Calculated properties

## MoCu [No. 59]
DFT-LDA results
density of states within about 0.2 eV of the Fermi level: 0.638 states/eV per atom
mean Fermi velocity: 4.060 10⁵ m/s